{"compound": "V2RbO6H", "space_group": "C2/c, No. 15", "method": "r2SCAN", "1s-projected electron count per H site in the occupied bands": 0.3, "centroid of the occupied H 1s PDOS (E_VBM = 0) [eV]": -6.09}
{"compound": "Sn2CaRb3Br9", "space_group": "P-3m1, No. 164", "method": "r2SCAN+rVV10", "enthalpy of formation [eV atom⁻¹]": -1.56}
{"compound": "BaCuO2Br", "space_group": "Cmcm", "method": "r2SCAN", "electron effective mass me* along the c direction [m0]": 1.0, "electron effective mass along a [m0]": 2.6}
{"compound": "Sr2BaAs6", "space_group": "Cmmm, No. 65", "method": "r2SCAN+rVV10", "Bader volume averaged over Ba sites [Å³]": 27.8, "Bader volume averaged over Sr sites [Å³]": 19.9, "Bader volume averaged over As sites [Å³]": 29.3}
{"compound": "C6H4Cu2N4S2", "space_group": "P21/c", "method": "r2SCAN+rVV10", "energy separation between the two highest valence bands [eV]": 0.00}
{"compound": "FeCr2Ge", "space_group": "Ama2, No. 40", "method": "r2SCAN", "Bader volume averaged over Cr sites [Å³]": 11.7, "Bader volume averaged over Fe sites [Å³]": 12.4, "Bader volume averaged over Ge sites [Å³]": 17.2}
{"compound": "Au4Pd5Mo", "space_group": "P4/mmm, No. 123", "method": "r2SCAN", "bare conduction-electron plasma energy Ep [eV]": 5.65, "lowest bare plasma energy over all polarisations [eV]": 4.01, "energy of the lowest plasmon mode [eV]": 22.53, "−ε′/ε″ (633 nm)": 0.49, "αs (opaque sample) [%]": 32, "light transmittance τv of a 10 nm layer [%]": 24}
{"compound": "VLaF6", "space_group": "Fm-3m, No. 225", "method": "r2SCAN+U", "mean atomic volume [Å3/atom]": 19.5}
{"compound": "Pt5CoNb2", "space_group": "Amm2, No. 38", "method": "r2SCAN", "logarithmic volume derivative of the magnetic moment": 0.86, "modulus of hydrostatic compression [GPa]": 253}
{"compound": "La2Pd3AuAl4", "space_group": "P-4m2", "method": "r2SCAN", "main component Vzz of the EFG tensor at La [×10²¹ V/m²]": 5.52, "EFG asymmetry parameter η at the La site": 0.24, "unsigned quadrupole coupling constant (QCC) of La [MHz]": 27.5, "La NQR frequency ν_NQR (highest line) [MHz]": 5.86}
{"compound": "Rh7Hf4Si6", "space_group": "Im-3m, No. 229", "method": "r2SCAN", "ε″ (interband, 0.5 eV)": 0.61, "ε″ (interband, 0.75 eV)": 2.7, "ε″ (interband, 1 eV)": 19, "ε″ (interband, 1.25 eV)": 20, "ε″ (interband, 1.5 eV)": 19, "ε″ (interband, 2 eV)": 32}
{"compound": "Rh2RbCs3O6", "space_group": "C2/m, No. 12", "method": "r2SCAN+rVV10 shifted to the HSE06 gap", "calculated absorption onset relative to the band gap [eV]": 0.02, "photon energy hν at the 10 per micron onset of direct absorption [eV]": 2.08}